{"compound": "NaErS2(10-14) (R-3m) deposited on Si(110) (Fd-3m), fit 2", "method": "r²SCAN+rVV10 with HSE06 band edges", "remark": "4f levels left out", "valence band offset of the film with respect to the substrate [eV]": -2.01, "conduction band offset of the film with respect to the substrate [eV]": 0.0106}
{"compound": "Fm-3m HfN(100) on F-43m BN(100)", "method": "r²SCAN+rVV10", "minimum atom–atom distance between film and substrate [Å]": 2.04, "interface dipole potential [eV]": -4.32}
{"compound": "film of LaCuOSe(102) (P4/nmm) on CaMg2Sb2(0001) (P-3m1)", "method": "r²SCAN+rVV10", "ideal work of separation (W_sep) [J/m^2]": 0.888, "minimum atom–atom distance between film and substrate [Å]": 1.99, "interface dipole potential [eV]": -0.208}
{"compound": "Cu(111)/La2O3(0001) (A-type sesquioxide type) interface", "method": "r²SCAN+rVV10 with HSE06 band edges", "electron barrier height [eV]": 2.48}
{"compound": "film of Hf3Ge2(100) (P4/mbm) on TiSi2(010) (Cmcm)", "method": "r²SCAN+rVV10", "ideal work of separation (W_sep) [J/m^2]": 3.82, "minimum atom–atom distance between film and substrate [Å]": 2.49, "work function of the film minus that of the substrate [eV]": -0.258}
{"compound": "film of Bi2MgO6(110) (P42/mnm) on Ge(110) (Fd-3m)", "method": "r²SCAN+rVV10", "ideal work of separation (W_sep) [J/m^2]": 3.29, "minimum atom–atom distance between film and substrate [Å]": 1.73, "interface dipole potential [eV]": 2.51}
{"compound": "film of Os(10-10) (P63/mmc) on MoP(10-11) (P-6m2), fit 4", "method": "r²SCAN+rVV10", "ideal work of separation (W_sep) [J/m^2]": 5.68, "minimum atom–atom distance between film and substrate [Å]": 2.28, "work function of the film minus that of the substrate [eV]": 0.814}
{"compound": "film of SrMg(100) (Pm-3m) on IrSi(011) (Pnma)", "method": "r²SCAN+rVV10", "ideal work of separation (W_sep) [J/m^2]": 2.87, "minimum atom–atom distance between film and substrate [Å]": 2.58, "work function of the film minus that of the substrate [eV]": -1.54}
{"compound": "Fm-3m Au(110) on Pmc21 ScAlN2(010) [wurtzite (10-10)], fit 3", "method": "r²SCAN+rVV10", "remark": "this method failed a lab check: work of separation", "ideal work of separation (W_sep) [J/m^2]": 1.88}
{"compound": "film of TiGe2(001) (Fddd) on NdSe(100) (Fm-3m)", "method": "r²SCAN+rVV10", "ideal work of separation (W_sep) [J/m^2]": 1.71, "minimum atom–atom distance between film and substrate [Å]": 2.83, "work function of the film minus that of the substrate [eV]": 1.77}
{"compound": "AlAs1−xSbx (x = 0.4375)/InxAl1−xAs (x = 0.375) heterojunction on In0.375Al0.625As(110)", "method": "HSE06 with spin–orbit coupling", "conduction band offset of the second layer with respect to the first layer [eV]": -0.0133, "valence band offset of the first layer with respect to the second layer [eV]": 0.308, "theoretical band gap of the first layer [eV]": 1.43, "theoretical band gap of the second layer [eV]": 1.73}
{"compound": "AlAs1−xSbx (x = 0.75)/In0.0625Al0.5625Ga0.375Sb heterojunction on Al0.8125Ga0.1875Sb(001)", "method": "HSE06 with spin–orbit coupling", "conduction band offset of the second layer with respect to the first layer [eV]": 0.176, "valence band offset of the first layer with respect to the second layer [eV]": -0.261, "theoretical band gap of the first layer [eV]": 1.32, "theoretical band gap of the second layer [eV]": 1.23}
{"compound": "P-4m2 InGaSb2(001) [zincblende (100)] on C2/m As2Te3(201)", "method": "r²SCAN+rVV10", "ideal work of separation (W_sep) [J/m^2]": 0.395, "minimum atom–atom distance between film and substrate [Å]": 2.70, "interface dipole potential [eV]": -0.196}
{"compound": "Ag(001) on Nb2O5(111) (B-type pentoxide structure)", "method": "r²SCAN+rVV10 with HSE06 band edges", "electron barrier height [eV]": 0.510}
{"compound": "InP/AlSb heterojunction on InAs0.6875P0.3125(001)", "method": "HSE06 with spin–orbit coupling", "conduction band offset of the second layer with respect to the first layer [eV]": 0.811, "valence band offset of the first layer with respect to the second layer [eV]": -0.622, "theoretical band gap of the first layer [eV]": 1.13, "theoretical band gap of the second layer [eV]": 1.32}
{"compound": "Ni3B(010) (Pnma) on a GaN(110) (F-43m) substrate", "method": "r²SCAN+rVV10 with HSE06 band edges", "remark": "this method failed a lab check: a barrier's change between two metals on one substrate", "electron barrier height [eV]": 1.07, "hole barrier height [eV]": 1.93}
{"compound": "aluminum titanium nitride AlTiN2", "space_group": "P4/mmm", "method": "DFT (r2SCAN)", "volume [A^3/atom]": 9}
{"compound": "AlInN2(100) (Pmc21) [wurtzite (11-20)] deposited on AlAs(110) (F-43m)", "method": "r²SCAN+rVV10 with HSE06 band edges", "valence band offset of the film with respect to the substrate [eV]": -0.616, "conduction band offset of the film with respect to the substrate [eV]": -0.0805}
{"compound": "film of Pd2Si(0001) (P-62m) on XeF4(100) (P21/c)", "method": "r²SCAN+rVV10", "minimum atom–atom distance between film and substrate [Å]": 1.63}
{"compound": "NiSi2(111) (Fm-3m) on an Er2O2Se(0001) (P-3m1) substrate", "method": "r²SCAN+rVV10 with HSE06 band edges", "remark": "this method failed a lab check: a barrier's change between two metals on one substrate; 4f levels left out", "electron barrier height [eV]": 0.230, "hole barrier height [eV]": 2.74}
{"compound": "Fm-3m NiSi2(111) on Fm-3m CaF2(111)", "method": "r²SCAN+rVV10 with HSE06 band edges", "remark": "this method failed a lab check: a barrier's change between two metals on one substrate", "electron barrier height [eV]": 2.60, "hole barrier height [eV]": 6.89}
{"compound": "film of Mg(10-10) (P63/mmc) on Ga2Te5(100) (I4/m)", "method": "r²SCAN+rVV10", "remark": "this method failed a lab check: work of separation", "ideal work of separation (W_sep) [J/m^2]": 1.10}
{"compound": "Ba(110)/Li-terminated LiAlO2(101) (γ-LiAlO2 type) interface", "method": "r²SCAN+rVV10", "remark": "this method failed a lab check: a work of adhesion's change between two substrates", "separation work [J/m^2]": 0.650, "adhesion work (no more than twice the surface energy of the metal) [J/m^2]": 0.653, "Young's contact angle [deg]": 50.4}
{"compound": "film of HfO2(10-1) (P21/c) on HfZrO4(101) (P-1) [baddeleyite (-101)]", "method": "r²SCAN+rVV10", "ideal work of separation (W_sep) [J/m^2]": 3.73, "minimum atom–atom distance between film and substrate [Å]": 2.04, "interface dipole potential [eV]": -0.00395}
{"compound": "film of Nb2Se(001) (C2/m) on AlWO4(20-1) (C2/m)", "method": "r²SCAN+rVV10", "minimum atom–atom distance between film and substrate [Å]": 2.05, "interface dipole potential [eV]": -1.31}
{"compound": "NiAl(110) (Pm-3m) on a Sr4As2O(001) (I4/mmm) substrate", "method": "r²SCAN+rVV10 with HSE06 band edges", "remark": "this method failed a lab check: a barrier's change between two metals on one substrate", "electron barrier height [eV]": 0.549, "hole barrier height [eV]": 1.20}
{"compound": "film of TbZn(110) (Pm-3m) on LiNbO2(0001) (P63/mmc), fit 2", "method": "r²SCAN+rVV10", "minimum atom–atom distance between film and substrate [Å]": 2.34, "interface dipole potential [eV]": 3.37}
{"compound": "Re(0001) (P63/mmc) on a PrAlO3(0001) (R-3c) substrate", "method": "r²SCAN+rVV10 with HSE06 band edges", "remark": "this method failed a lab check: a barrier's change between two metals on one substrate; 4f levels left out", "electron barrier height [eV]": 1.39, "hole barrier height [eV]": 4.05}
{"compound": "bilayer with PtSeTe on top of WSeTe", "method": "HSE06 with r²SCAN's spin-orbit shift", "theoretical band gap of the bottom layer [eV]": 1.49, "theoretical band gap of the top layer [eV]": 1.13}
{"compound": "Cu(100) (Fm-3m) on a Sr2Si(001) (Pnma) substrate", "method": "r²SCAN+rVV10 with HSE06 band edges", "remark": "this method failed a lab check: a barrier's change between two metals on one substrate", "electron barrier height [eV]": 0.269, "hole barrier height [eV]": 0.523}
{"compound": "R-3m KLaTe2(0001) on P21 Te2O5(100), fit 2", "method": "r²SCAN+rVV10", "ideal work of separation (W_sep) [J/m^2]": 0.538, "minimum atom–atom distance between film and substrate [Å]": 2.73, "interface dipole potential [eV]": -3.99}
{"compound": "ZnGeP2(110) (I-42d) deposited on GeSe(001) (Pnma)", "method": "r²SCAN+rVV10 with HSE06 band edges", "valence band offset of the film with respect to the substrate [eV]": -0.188, "conduction band offset of the film with respect to the substrate [eV]": 0.348}